DFT results

r2SCAN+rVV10 predicts that a neutral Ti vacancy in Ti2CrMoC4 (P-1) (32-atom cell) has an electronic density of states near the Fermi level (within about 0.4 eV) of 0.343 states/eV per atom, a spin polarization ratio near the Fermi energy of 2.35 %, a M_tot per cell of 0.114 Bohr magnetons and a max. atomic spin moment m_s of 1.836 Bohr magnetons. GGA-PBEsol gives Pd3In2As (Cmc21) an electronic density of states near the Fermi level (within about 0.4 eV) of 0.435 states/eV per atom, a G_Hill of 31.36 GPa, an E_Hill of 86.76 GPa, a Hill-averaged Poisson ratio of 0.383, a longitudinal wave speed c_L in a polycrystal of 4.207 km/s and a speed of sound (shear waves, polycrystal) of 1.829 km/s. mTASK predicts that Cl4MnRb2 (I4/mmm) has a max. atomic spin moment m_s of 4.669 Bohr magnetons. In experiments on it, the ordered moment is 4.4 μB (tetragonal, for Mn, 4.2 K). GGA-PBEsol predicts that a K dopant on a Cs site (K_Cs) (10-fold site) in Cs3F7Mn (P4/mbm) (on 1 of 12 sublattice sites) has a M_tot per cell of 12 Bohr magnetons and a max. atomic spin moment m_s of 2.488 Bohr magnetons. PBEsol+D3(BJ) gives the (010) surface of CsI2Br (Pnma) (13.1 Å film) a computed E_g (direct) of 1.895 eV. GGA-PBEsol predicts that a S dopant on a P site (S_P) in P3Pd (Im-3) (on 1 of 24 sublattice sites) has an electronic density of states near the Fermi level (within about 0.4 eV) of 0.370 states/eV per atom. HSE06 gives a neutral Au monovacancy (V_Au) (site 1 of 4) in Au9Mg2Mn (P4/mmm) (calculated in a cell of 24 atoms) a spin polarization ratio near the Fermi energy of -3.80 %, a M_tot per cell of 9.847 Bohr magnetons and a max. atomic spin moment m_s of 4.649 Bohr magnetons. PET-OMat-S (machine-learned potential) gives BCCoGd (Cc) a volume per atom of 13.1 A^3/atom. GGA-PBEsol predicts that a neutral O interstitial in Ti8C4N3O (R-3m) (32-atom cell, from the pure elements) has a formation energy of 1.81 eV. r²SCAN predicts that a two-dimensional structure of CrGaSe3 (P2_1/m) (2-layer) (remark: doubtful) has a conduction-band effective mass of 1.16 m0. mTASK gives a Si dopant on a N site (Si_N) (site 4 of 5) in Al4N5Sc (Cm) (on 1 of 15 sublattice sites) a computed ε(lowest unoccupied) − ε(highest occupied) of 1.159 eV. r2SCAN+rVV10 predicts that the (010) surface of Y2CoMnO6 (P21/c) (8.3 Å film) (remark: doubtful: it includes the strain energy of another functional's geometry) has a surface formation energy of 1.79 J/m2.